crystal, symmetry, case, theory, remark, substitution energy [eV]
orthorhombic BaCa3Zn2N4, Amm2, "C replacing N (C_N) (site 2 of 4), 1 out of 12", GGA-PBE, -, 2.70
orthorhombic Ca5Si3, Fmmm, "Al replacing Si (Al_Si) (8-fold site), 1 out of 12", GGA-PBE, doubtful: it includes the strain energy of another functional's geometry, 0.82
alpha-GeTe, -, "Ga replacing Ge (Ga_Ge), 1 out of 16", GGA-PBEsol, -, -0.13
CrB-type NbB, -, "C replacing B (C_B), 1 out of 14", PET-MAD-S 1.6 (machine-learned potential), -, 1.49
tetragonal Ti2VN3, I4/mmm, "Fe replacing vanadium (Fe_V), 1 out of 5", vdW-DF-C09, doubtful: it includes the strain energy of another functional's geometry, 2.43
C14 ScOs2, -, "Hf replacing Sc (Hf_Sc), 1 out of 12", GGA-PBEsol, -, -0.07
TaNb3Sb4, Cm, "Ti substituting for Nb (site 2 of 4), 1 in 12", GGA-PBE, -, -0.49
monoclinic TiGe3Si2N8, Pm, "C replacing N (C_N) (site 2 of 8), 1 out of 24", GGA-PBE, doubtful: it includes the strain energy of another functional's geometry, 3.42
Ta3AlC2 MAX phase, -, "B replacing C (B_C), 1 out of 16", r²SCAN, doubtful: it includes the strain energy of another functional's geometry, 0.24
InSb3Te6, -, "Bi replacing Te (Bi_Te) (site 5 of 6) in a sheet, 1 out of 12", DFT-LDA, doubtful: it includes the strain energy of another functional's geometry, 0.63
orthorhombic W2MoSi6, C222, "vanadium replacing Mo, 1 out of 4", r²SCAN+SOC, -, -0.31
thortveitite (Sc2Si2O7), -, "Ti replacing Sc (Ti_Sc), 1 out of 6", PET-OMat-S (machine-learned potential), -, 2.19
α-Si3N4, -, "C replacing N (C_N) (site 4 of 4), 1 out of 16", GGA-PBEsol, -, 4.02
monoclinic ordered Hf0.5Zr0.5S2, P2/m, "Cl replacing S (Cl_S) (next to 1 Hf and 2 Zr), (100) biaxial strain ε = +2% ({0001} in hexagonal indices), substitution fraction 1/16", rev-vdW-DF2, -, -0.17
RbSn2AsBr2, P-6m2, "S substituting for Br, 1 in 8", DFT-LDA, doubtful: it includes the strain energy of another functional's geometry, 1.06
trigonal In6As5Sb, P3m1, "S replacing As (S_As) (site 1 of 5), 1 out of 15", GGA-PBEsol, -, -0.24
tetragonal ordered Ge0.2Si0.8C, I-4, "In replacing Ge (In_Ge), 1 out of 4", PBE+D3(BJ), doubtful: it includes the strain energy of another functional's geometry, 2.82
tetragonal IrPdGe, P4/nmm, "Si replacing Ge (Si_Ge), 1 out of 8", r²SCAN, -, -0.90
wurtzite SiC, -, "P replacing Si (P_Si), biaxial ε∥ = -0.75% on (0001), doping level 1/18", GGA-PBEsol, -, 2.22
monoclinic ZnSiPAs, Cc, "Al replacing Si (Al_Si), 1 out of 8", DFT-LDA, -, 0.07
orthorhombic InGaAl2Sb4, P222, "Ti replacing Al (Ti_Al) (6-fold site), 1 out of 8", GGA-PBEsol, -, 0.05
trigonal TaSiC2, P3m1, "As replacing C (As_C) (next to 1 Si and 3 Ta), 1 out of 16", DFT-LDA, doubtful: it includes the strain energy of another functional's geometry, 1.73
trigonal In2GaAs3, P3m1, "Sn replacing In (Sn_In) (site 1 of 2), 1 out of 8", PET-OMat-S (machine-learned potential), -, 0.39
tetragonal CuFe2O4, I41/amd, "Au replacing Cu (Au_Cu), 1 out of 4", GGA-PBEsol, -, 2.67
monoclinic NiWO4, P2/c, "Ga replacing Ni (Ga_Ni), 1 out of 4", rSCAN, doubtful: it includes the strain energy of another functional's geometry, -0.97
cubic Ru3RhAl4, Im-3m, "Ni replacing Rh (Ni_Rh), 1 out of 4", MACE-MPA-0 (machine-learned potential), -, 0.74
TiPt3Si4, Pm, "Zn substituting for Si (site 2 of 4), 1 in 16", WC, doubtful: it includes the strain energy of another functional's geometry, 0.55
hexagonal ordered WS1.5Se0.5, P-6m2, "Sb replacing S (Sb_S) (site 3 of 3), 1 out of 18", PBE+D3(BJ), -, 2.79
orthorhombic Hf2Mo2CN, Cmmm, "P replacing N (P_N), 1 out of 4", DFT-LDA, doubtful: it includes the strain energy of another functional's geometry, 4.06
rhombohedral CdSnS3, R-3, "Bi replacing Cd (Bi_Cd), 1 out of 6", PBEsol+D3(BJ), doubtful: it includes the strain energy of another functional's geometry, 0.90
Si, -, "substitutional N atom (N_Si), 1 out of 54", SevenNet-l3i5 (machine-learned potential), -, 1.54
monoclinic NaSi, C2/c, "Sb replacing Si (Sb_Si) (site 1 of 2), 1 out of 16", GGA-PBE, doubtful: it includes the strain energy of another functional's geometry, 0.28